DFT results

crystal; system; theory; remark; Bader charge of the reacting Ti atom at the transition state [e]; Bader charge of the reacting N atom at the transition state [e]
bare Ta(110); "reaction Ti(NMe2)3* → Ti(NMe2)2* + NMe2* (further dissociation; following Ti(NMe2)4 → Ti(NMe2)3* + NMe2*; the grafted Ti is bonded to three Ta of the surface), 1.23 nm² cell"; r²SCAN+rVV10; "a structure isn't fully relaxed; the starting surface has a lower form"; 1.37; -1.27